Simulation summary

- AgCd2InS4 (Cmmm): r²SCAN+rVV10 formation energy from the elements -0.65 eV/atom
- Mo3Ge2N2 (P-6m2): DFT-r2SCAN formation energy from the elements -0.15 eV/atom
- Ba2CaH6 (Fm-3m): DFT-r2SCAN formation energy from the elements -0.46 eV/atom
- BaSc2Ta2N5 (R-3m): r²SCAN+rVV10 formation energy from the elements -1.63 eV/atom
- Ba3ZnNb32O56 (P1): DFT-r2SCAN formation energy from the elements -2.72 eV/atom
- Zr4TiAgIn2 (I4/mcm): DFT-r2SCAN formation energy from the elements -0.22 eV/atom
- Nd5Pt3 (P63/mcm): DFT-r2SCAN formation energy from the elements -0.95 eV/atom
- W24N47H (C2): r²SCANh formation energy from the elements -0.21 eV/atom